## AgSbTe (space group C2/m, monoclinic)
PET-OMat-S (machine-learned potential) results
volume: 29.5 Å³/atom

## La2MnRh4B4 (space group C2/m)
DFT (r2SCAN) results
mean distance from Mn to its 4 nearest neighbours: 2.142 Å
mean distance from Rh to its 4 nearest neighbours: 2.164 Å

## lithium copper silver chloride LiCu2AgCl4 (space group I-4, tetragonal)
WC results
remark: doubtful: it includes the strain energy of another functional's geometry
energy of mixing from LiAg3Cl4 and LiCu3Cl4 in the I-42m structure: 3.476 meV/atom

## strontium bismuth zirconium oxide SrBi2ZrO6 (space group R3, rhombohedral), Ge substituting for Bi (site 2 of 2), substituted fraction x = 1/8
HISS results
calculated widest gap near the Fermi level: 2.745 eV
calculated gap between filled and empty levels: 2.745 eV
net spin moment of the cell: 1 μB
largest spin moment on one atom: 0.142 μB

## magnesium gallium arsenide MgGaAs (space group C2, monoclinic), (100) facet, thickness t = 11.1 Å
hybrid DFT (HSE06) results
electron affinity: 4.10 eV

## barium strontium chromium oxide BaSrCrO4 (space group P21/m, monoclinic), (010) facet, thickness t = 11.5 Å
DFT (r2SCAN) results
surface energy: 0.58 J/m2

## ramsdellite titanium(IV) oxide (100) (space group Pnma, orthorhombic), thickness t = 9.4 Å
hybrid DFT (HSE06) results
ionization energy: 9.14 eV
experiment: TiO2 (phase not stated): ionisation energy = 7.3 eV

## Pt4S5Se5Zr (space group Cm, monoclinic), 2D form, 2-layer stack
SCAN+rVV10 results
remark: doubtful
electron affinity: 4.94 eV

## Y2Pt6Si (space group R-3m), (0001) surface, 17.3 Å film
mBEEF results
density of states within about 0.2 eV of the Fermi level: 0.294 states/eV per atom

## Ca3Hf2SnN6 (space group C2/m)
DD-r2SCANH results
calculated band gap: 2.31 eV

## strontium lutetium copper selenide SrLuCuSe3 (space group Cmcm, orthorhombic), S substituting for Se (5-fold site), substituted fraction x = 1/18
r2SCAN+D3(BJ)-ATM results
calculated widest gap near the Fermi level: 1.354 eV
calculated gap between filled and empty levels: 1.354 eV

## strontium zincate (010) (space group Pna21, orthorhombic), thickness t = 10.8 Å
vdW-DF-cx results
ionization energy: 3.81 eV